Sc3In2N5 [Immm, orthorhombic] by r2SCAN -> directionally averaged hole effective mass (harmonic mean) 0.463 m_e
Pb2ZrTiO6 [Pmm2, orthorhombic], -1.5% isotropic strain within the (001) plane by PBEsol (remark: doubtful) -> directionally averaged hole effective mass (harmonic mean) 0.502 m_e
MgHfO3 [P4mm, tetragonal] by PBE+U (remark: doubtful) -> directionally averaged hole effective mass (harmonic mean) 1.724 m_e
InAlN2 [P3m1], +2.25% uniaxial strain along [1-100], other dimensions held by GLLB-SC -> directionally averaged hole effective mass (harmonic mean) 0.562 m_e
Sr2MgWO6 [P4/mcc, tetragonal] by r2SCAN (remark: doubtful) -> directionally averaged hole effective mass (harmonic mean) 1.654 m_e
Mg3ZnS3Se [Pmm2, orthorhombic], -2% isotropic strain within the (001) plane by PBEsol (remark: doubtful) -> directionally averaged hole effective mass (harmonic mean) 0.842 m_e
Ba2SnTiO6 [P4/mmm, tetragonal], +3% [100] uniaxial strain by revPBE (remark: doubtful) -> directionally averaged hole effective mass (harmonic mean) 1.180 m_e
Pb3SeO6 [P21/m] by rev-vdW-DF2 (remark: doubtful) -> directionally averaged hole effective mass (harmonic mean) 3.051 m_e